DFT results

## bare Cu(111), reaction Hf(NEtMe)4 → Hf(NEtMe)3* + NEtMe* (Hf(NEtMe)4 = tetrakis(ethylmethylamido)hafnium), 1.48 nm² cell
r2SCAN+rVV10 results
dTS(Hf–N) of the bond cleaved in the reaction: 2.99 Å
TS imaginary frequency (lower bound): 138 1/cm

## InGaZnO4 with an amorphous structure, O atom (bonded to 3 Ga; 2.50 Å from the defect) at an O vacancy holding one H (charge -1; as H on metal; the missing O was bonded to 1 Ga and 2 Zn; nearest metals Ga at 1.7 Å, Zn at 1.9 Å, Zn at 2.1 Å, Ga at 3.2 Å and Ga at 3.6 Å)
HSE06 on r2SCAN geometries results
remark: such values missed their lab check; a learned potential made the glass; it may ionize in a larger cell; metals trap two of the electrons, and in HSE06 such forms are almost never as stable as charge +1
¹⁷O quadrupole coupling C_Q (eQV_zz/h): 4.47 MHz